Computed values

When rhombohedral Sc8C3NS3 in R-3m, rhombohedral is calculated with HSE06, the density of states within about 0.4 eV of the Fermi level is 0.204 states/eV per atom.

When tetragonal RuPt2 in I4/mmm, tetragonal is calculated with HSE06, the density of states within about 0.4 eV of the Fermi level is 0.927 states/eV per atom.

We ran PBEsol on Sb substituting for Ru in Ru2Al3 in I4/mmm (1 in 10) (remark: doubtful: the average over energy may be far from the value at the Fermi level itself, and can even change the other way) and found that its density of states within about 0.4 eV of the Fermi level is 0.300 states/eV per atom.

We ran r²SCAN on orthorhombic W2TiHf2N5 in Imm2, orthorhombic and found that its density of states within about 0.4 eV of the Fermi level is 0.332 states/eV per atom.

When orthorhombic Ti5GeSi2 in Ama2, orthorhombic is calculated with r2SCAN+rVV10, the density of states within about 0.4 eV of the Fermi level is 0.639 states/eV per atom.

When a neutral B interstitial in Ag5Pb2O6 in P-31m (26-atom cell) is calculated with BEEF-vdW, the density of states within about 0.4 eV of the Fermi level is 0.077 states/eV per atom.

When neutral copper at an interstitial site (Cu(i)) in monoclinic Ba2SrReO6 in C2/m, monoclinic (supercell of 30 atoms) is calculated with HSE06, the density of states within about 0.4 eV of the Fermi level is 0.106 states/eV per atom.

When Pt substituting for Ni (site 1 of 2) in TiNi3 in C2/m (1 in 27) is calculated with BEEF-vdW (remark: doubtful: the average over energy may be far from the value at the Fermi level itself, and can even change the other way), the density of states within about 0.4 eV of the Fermi level is 0.374 states/eV per atom.

When a cobalt substitutional on iron (Co(Fe)) (site 1 of 2) in hexagonal YbFe2 in P6_3/mmc, hexagonal (4.17% Co substitution) is calculated with PBEsol+SOC (remark: 4f moments left out), the density of states within about 0.4 eV of the Fermi level is 1.219 states/eV per atom, the net spin moment of the cell is 40.67 μB, the largest spin moment on one atom is 1.839 μB and the largest orbital moment on one atom, in size is 0.070 μB.

When CaLa5Au6 in Immm is calculated with HSE06, the density of states within about 0.4 eV of the Fermi level is 0.620 states/eV per atom.

We ran TM on monoclinic Y2Pt6P in C2/m, monoclinic and found that its density of states within about 0.4 eV of the Fermi level is 0.380 states/eV per atom.

When tetragonal HfZr4CN4 in I4mm, tetragonal is calculated with HSEsol (remark: doubtful), the density of states within about 0.4 eV of the Fermi level is 0.227 states/eV per atom.

When trigonal Ba3Au2Zn2P4 in P-3m1, trigonal is calculated with PBEsol, the density of states within about 0.4 eV of the Fermi level is 0.204 states/eV per atom.

When a neutral Ga vacancy (site 1 of 3) in Ga3Al5N7As in Cm (32-atom cell) is calculated with LDA, the density of states within about 0.4 eV of the Fermi level is 0.058 states/eV per atom.

When orthorhombic Sc3AgRh2Ge3 in Amm2, orthorhombic is calculated with optB86b-vdW, the density of states within about 0.4 eV of the Fermi level is 0.541 states/eV per atom.

We ran MS2 on a hafnium substitutional on scandium (Hf(Sc)) in C15 ScIr2 (1/8 substitution) (remark: doubtful: the average over energy may be far from the value at the Fermi level itself, and can even change the other way) and found that its density of states within about 0.4 eV of the Fermi level is 0.783 states/eV per atom.